Within PET-OMat-S (machine-learned potential), substitutional Cu on the Pb site (CuPb) in lanthanum lead titanium oxide La$_2$PbTiO$_6$ in R3, #146 (sublattice concentration 1/4) is found to have a substitution energy E$_{sub}$ of 0.86 eV.
Within HSE, substitutional Zn on the Al site (ZnAl) in MgCu$_6$Al intermetallic in P$\bar{6}$m2, #187 (sublattice concentration 1/6) is found to have a substitution energy E$_{sub}$ of 0.49 eV.
Within MACE-MPA-0 (machine-learned potential), As substituting for Te (next to 3 Cd and 1 Mg) in MgCd3S3Te in Cm (1 in 4) is found to have a substitution energy E$_{sub}$ of 0.92 eV.
Substitutional Cl on the Se site (ClSe) (site 2 of 9) in a sheet of Sn$_4$HfSSe$_9$ (sublattice concentration 1/18) was studied in r2SCAN+rVV10, where its substitution energy E$_{sub}$ equals -1.22 eV.
Substitutional Ni on the Fe site (NiFe) in CsCl-type iron monosilicide (sublattice concentration 1/16) was studied in PET-OMat-S (machine-learned potential), where its substitution energy E$_{sub}$ equals 0.81 eV.
Within HSE06+D3(BJ), Cl substituting for I in ZrIBr2 in Amm2 (1 in 8) is found to have a substitution energy E$_{sub}$ of -0.72 eV.
Substitutional Ag on the Zn site (AgZn) in wurtzite zinc(II) selenide (sublattice concentration 1/18) was studied in LDA (remark: doubtful: it includes the strain energy of another functional's geometry), where its substitution energy E$_{sub}$ equals 1.97 eV.
Within GGA-PBEsol, substitutional Pb on the In site (PbIn) in hafnium indium nitride Hf$_3$InN in Cmcm, #63 (sublattice concentration 1/6) is found to have a substitution energy E$_{sub}$ of 0.38 eV.
Substitutional Pt on the Rh site (PtRh) in cadmium rhodium oxide CdRh$_2$O$_4$ in I4$_1$/amd, #141 (sublattice concentration 1/8) was studied in SCAN (remark: doubtful: it includes the strain energy of another functional's geometry), where its substitution energy E$_{sub}$ equals 2.19 eV.
Within vdW-DF3-opt2, substitutional In on the Cd site (InCd) (site 2 of 2) in cadmium aluminum bismuth oxide Cd$_2$AlBiO$_6$ in R3, #146 (sublattice concentration 1/8) is found to have a substitution energy E$_{sub}$ of -1.24 eV.
Substitutional Na on the Ru site (NaRu) in Ru$_2$Al$_3$ intermetallic in I4/mmm, #139 (sublattice concentration 1/10) was studied in MACE-MPA-0 (machine-learned potential), where its substitution energy E$_{sub}$ equals 3.14 eV.
Within r²SCAN, substitutional Al on the Sc site (AlSc) (site 3 of 3) in scandium indium nitride Sc$_5$InN$_6$ in P2/m, #10 (sublattice concentration 1/10) is found to have a substitution energy E$_{sub}$ of 2.33 eV.
Substitutional C on the N site (CN) in hafnium zirconium nitride HfZr$_2$N in R$\bar{3}$m, #166 (sublattice concentration 1/7) was studied in HSE (remark: doubtful: it includes the strain energy of another functional's geometry), where its substitution energy E$_{sub}$ equals 1.66 eV.
Within HSE, substitutional Ba on the La site (BaLa) in β-YbLaS$_3$ (sublattice concentration 1/6) (remark: doubtful: it includes the strain energy of another functional's geometry) is found to have a substitution energy E$_{sub}$ of 2.87 eV.
Substitutional Ca on the Ba site (CaBa) in BaZn$_5$ intermetallic in Cmcm, #63 (sublattice concentration 1/4) was studied in GGA-PBEsol, where its substitution energy E$_{sub}$ equals 0.17 eV.
Substitutional Zr on the Sc site (ZrSc) in InScGe$_2$O$_7$ in C2, #5 (sublattice concentration 1/4) was studied in LDA (remark: doubtful: it includes the strain energy of another functional's geometry), where its substitution energy E$_{sub}$ equals 1.22 eV.